Calculated properties

Rh₂Pt₆Zn (space group C2/m); DFT (r2SCAN); field gradient Vzz (Rh): -0.17 ×10²¹ V/m²; field gradient's asymmetry (Rh): 0.33